Computed values

the gas-phase dissociative ionization e⁻ + CoCl2(AsH3) → CoCl2 + AsH3⁺ + 2 e⁻ by B2GP-PLYP-D3(BJ)//ωB97X-D3(BJ) (remark: not checked against measurements) -> thermochemical threshold energy at 0 K 10.21 eV
the gas-phase ion-pair formation e⁻ + IrCp(NMe3) → IrCp⁻ + NMe3⁺ + e⁻ by r2SCAN-D4//ωB97X-D3(BJ) (remark: not checked against measurements) -> thermochemical threshold energy at 0 K 8.07 eV